compound  space group  system  method  volume per atom [Å^3/atom]
C6 Nb1 Ta5  Pmmm  under biaxial strain of -1.5% in the (001) plane  PET-MAD-S 1.6 (machine-learned potential)  10.9